DFT results

CCHC adsorbed on O-precovered Ru(0001) with 9.8 O atoms per nm², periodic surface cell of 1.02 square nanometres / rev-vdW-DF2 / net Bader charge on the adsorbate: -0.69 e / work function change on adsorption: -0.31 eV / highest harmonic wavenumber of the adsorbate: 3045 cm-1
adsorbed Ta(NH) on ε-TaN(10-11) (N termination) / rev-vdW-DF2 / net Bader charge on the adsorbate: -0.28 e / work function change on adsorption (one adsorbate per 1.12 nm²): -0.53 eV / highest harmonic wavenumber of the adsorbate: 3322 cm-1
SiHOC(CH3)(CHC(CH3)(O))/Mo(321) / rev-vdW-DF2 / net Bader charge on the adsorbate: -1.32 e / work function change on adsorption (one adsorbate per 1.11 nm²): -0.67 eV / highest harmonic wavenumber of the adsorbate: 3075 cm-1
H2O on hydroxylated β-Ga2O3(010) with 5.8 μ1-OH and 5.8 bridging OH per nm², intact molecule, surface coverage 0.73 nm^-2 / r2SCAN+rVV10 / net Bader charge on the adsorbate: 0.03 e / vacuum level shift on adsorption: -0.02 eV
SiF adsorbed on Si-terminated NbSi2(10-12) / rev-vdW-DF2 / net Bader charge on the adsorbate: -0.22 e / work function change on adsorption (one adsorbate per 1.53 nm²): 0.07 eV / highest harmonic wavenumber of the adsorbate: 823 cm-1
Al(CH3)2Cl2 adsorbed on Al/Rh-terminated RhAl(110) / rev-vdW-DF2 / net Bader charge on the adsorbate: -0.60 e / work function change on adsorption (one adsorbate per 1.01 nm²): 0.16 eV / highest harmonic wavenumber of the adsorbate: 3013 cm-1
CH3CHCH adsorbed on Si-terminated C49-TiSi2(021) (axes a < c < b) / rev-vdW-DF2 / net Bader charge on the adsorbate: -0.80 e / work function change on adsorption (one adsorbate per 1.36 nm²): -0.43 eV / highest harmonic wavenumber of the adsorbate: 3034 cm-1
Ni(CH2CHCH)Cp adsorbed on Ni(111) / rev-vdW-DF2 / net Bader charge on the adsorbate: -0.39 e / work function change on adsorption (one adsorbate per 0.85 nm²): -1.21 eV / highest harmonic wavenumber of the adsorbate: 3151 cm-1
atomic F adsorbed on Si0.5Ge0.5(100), with OH on each dimer's Si and H on its Ge, on alternate sides of the row, coverage 0.82 per nm² / r2SCAN+rVV10 (remark: one random arrangement of the alloy; a bond of the surface opens) / net Bader charge on the adsorbate: -0.89 e / vacuum level shift on adsorption: 0.35 eV / magnitude of the adsorbate's Hirshfeld spin moment: 0.00 μB
cyclo[C(CH)CHCHCHCH]* on Ir(111) / rev-vdW-DF2 / net Bader charge on the adsorbate: -0.28 e / work function change on adsorption (one adsorbate per 1.03 nm²): -1.15 eV / highest harmonic wavenumber of the adsorbate: 3107 cm-1
SiCl2F adsorbed on the Si-terminated HfSi(210) surface (b < c < a) / rev-vdW-DF2 / net Bader charge on the adsorbate: -0.82 e / work function change on adsorption (one adsorbate per 1.07 nm²): 0.54 eV / highest harmonic wavenumber of the adsorbate: 816 cm-1
CF4/r-SnO2(110) (clean), intact molecule, surface coverage 0.78 nm^-2 / r2SCAN+rVV10 / net Bader charge on the adsorbate: -0.01 e / vacuum level shift on adsorption: -0.34 eV
CoH(PF2)(PF3)2(ads) on CoAl(110) with Al/Co termination / rev-vdW-DF2 (remark: the program warned about an electronic state; some starts fell apart, so it may be short-lived) / net Bader charge on the adsorbate: -1.37 e / work function change on adsorption (one adsorbate per 1.6 nm²): 0.43 eV / highest harmonic wavenumber of the adsorbate: 1109 cm-1
clean monoclinic WO3(001) substrate after SiCl4 adsorption, intact molecule, surface coverage 0.92 nm^-2 / r2SCAN+rVV10 / net Bader charge on the adsorbate: 0.05 e / vacuum level shift on adsorption: -0.37 eV
CCHCHCO/W(110) adsorption system / rev-vdW-DF2 / net Bader charge on the adsorbate: -2.11 e / work function change on adsorption (one adsorbate per 1.14 nm²): -0.33 eV / highest harmonic wavenumber of the adsorbate: 3058 cm-1
Ta(CH3NCH2)(N(CH3)2) adsorbed on Si-terminated TaSi2(10-12) / rev-vdW-DF2 / net Bader charge on the adsorbate: -0.18 e / work function change on adsorption (one adsorbate per 1.53 nm²): -1.02 eV / highest harmonic wavenumber of the adsorbate: 3012 cm-1
adsorbed CH2CN on the Si-terminated (011) facet of IrSi (axes chosen so that b < a < c) / rev-vdW-DF2 / net Bader charge on the adsorbate: -0.75 e / work function change on adsorption (one adsorbate per 1.57 nm²): -0.37 eV / highest harmonic wavenumber of the adsorbate: 3038 cm-1
Ru(cyclo[CCHCHCHCHCH]) adsorbed on Al-terminated RuAl(100) / rev-vdW-DF2 / net Bader charge on the adsorbate: -2.08 e / work function change on adsorption (one adsorbate per 1.07 nm²): 0.18 eV / highest harmonic wavenumber of the adsorbate: 3106 cm-1
HexSH adsorbed on β-Si3N4(0001) with 6.0 NH2 and 6.0 NH per nm², intact molecule, surface coverage 0.67 nm^-2 / r2SCAN+rVV10 / net Bader charge on the adsorbate: -0.01 e / vacuum level shift on adsorption: -0.10 eV
SiMe3F adsorbed on Si(111), with one H on each top Si atom, intact molecule, surface coverage 0.87 nm^-2 / r2SCAN+rVV10 / net Bader charge on the adsorbate: -0.02 e / vacuum level shift on adsorption: 0.50 eV
SiH(NMe2)3 adsorbed on bare monoclinic ZrO2(-111), coverage 0.75 per nm², intact / r2SCAN+rVV10 / net Bader charge on the adsorbate: 0.21 e / vacuum level shift on adsorption: -0.42 eV
OH on Si-terminated CoSi2(111) with 10.8 O atoms per nm² preadsorbed, periodic surface cell of 1.12 square nanometres / rev-vdW-DF2 (remark: the surface itself rearranges; the layer rearranges into a lower form than its reference; an adsorbed state may be short-lived; the layer has a lower arrangement that the search missed; may include a further rebuilding of the surface) / net Bader charge on the adsorbate: -0.77 e / work function change on adsorption: 0.20 eV / highest harmonic wavenumber of the adsorbate: 3603 cm-1
Ni(dmap)2 adsorbed on Al/Ni-terminated NiAl(110) precovered with 12.2 Al per nm², 1.64 nm² cell, dmap: 1-dimethylamino-2-propoxide / rev-vdW-DF2 / net Bader charge on the adsorbate: -0.21 e / work function change on adsorption: -1.29 eV / highest harmonic wavenumber of the adsorbate: 3069 cm-1
MeCHO adsorbed on amorphous Si2N2O with 1.7 NH2, 3.4 OH and 3.4 NH per nm², coverage 0.85 per nm², intact / r2SCAN+rVV10 (remark: one small patch, and a learned potential made the glass; the surface is metastable, as it has a lower form; at best metastable, as a reacted form is lower in r2SCAN+rVV10) / net Bader charge on the adsorbate: -0.43 e / vacuum level shift on adsorption: -0.33 eV
adsorbed Cr(CO)6 on hydroxylated anatase-TiO2(001), 4.7 terminal OH/nm², intact molecule, surface coverage 0.78 nm^-2 / r2SCAN+rVV10 (remark: the real surface's reconstruction is left out) / net Bader charge on the adsorbate: -0.01 e / vacuum level shift on adsorption: -0.07 eV
MoCl5 adsorbed on fluorinated α-Al2O3(0001), with 15.3 bridging F per nm², coverage 0.73 per nm², intact / r2SCAN+rVV10 / net Bader charge on the adsorbate: 0.03 e / vacuum level shift on adsorption: -0.41 eV / magnitude of the adsorbate's Hirshfeld spin moment: 0.99 μB
AlH3Cl(ads) on IrAl(110) with Al/Ir termination / rev-vdW-DF2 (remark: a bond is so stretched that an adsorbate may be little more than its pieces) / net Bader charge on the adsorbate: 0.19 e / work function change on adsorption (one adsorbate per 1.02 nm²): 0.11 eV / highest harmonic wavenumber of the adsorbate: 1956 cm-1
GeH2 adsorbed on hydroxylated α-cristobalite SiO2(101) with 4.9 single Si–OH groups per nm², intact molecule, surface coverage 0.61 nm^-2 / r2SCAN+rVV10 (remark: at best metastable, as a reacted form is lower in r2SCAN+rVV10) / net Bader charge on the adsorbate: 0.04 e / vacuum level shift on adsorption: 0.13 eV
Sc(CH3C(CH2)CH3)Br2 adsorbate on the (Al,Sc)-terminated Al3Sc(111) slab / rev-vdW-DF2 / net Bader charge on the adsorbate: -0.01 e / work function change on adsorption (one adsorbate per 1.16 nm²): -0.66 eV / highest harmonic wavenumber of the adsorbate: 3078 cm-1
BuSH adsorbed on hydroxylated monoclinic HfO2(-111), with 2.3 terminal OH and 2.3 bridging OH per nm², intact molecule, surface coverage 0.76 nm^-2 / r2SCAN+rVV10 / net Bader charge on the adsorbate: 0.04 e / vacuum level shift on adsorption: -0.29 eV
atomic hydrogen adsorbed on the Rh(111) surface with 1.9 preadsorbed acetylacetonate ligands per nm², 1.57 nm² cell, acac: acetylacetonate / rev-vdW-DF2 / net Bader charge on the adsorbate: -0.18 e / work function change on adsorption: 0.02 eV / highest harmonic wavenumber of the adsorbate: 1116 cm-1
ring fragment cyclo[CH2CH2CH2CH2CH2CH] adsorbed on the Si-terminated Mo5Si3(110) facet / rev-vdW-DF2 / net Bader charge on the adsorbate: -0.57 e / work function change on adsorption (one adsorbate per 1.01 nm²): -0.49 eV / highest harmonic wavenumber of the adsorbate: 2968 cm-1